Calculated properties

amorphous Ru₅₀Ta₅₀ with one Ru atom replaced by P, averaged over the different sites / r2SCAN (remark: a learned potential made the glass) / q_Bader(P) -0.92 e / Bader volume of P 15.1 Å3 / μ(P) 0 μ_B / distance from P to its nearest neighbor 2.35 Å
zincblende GaP [No. 216], N_{P}–V_{P} pair, charge +1, atom: P with 4 Ga at 2.34 to 2.40 Å, 3.8 Å from the defect / r2SCAN / net Bader charge on P in the ground state -0.79 e / Bader charge difference Δq of P (defective minus pristine crystal) 0.01 e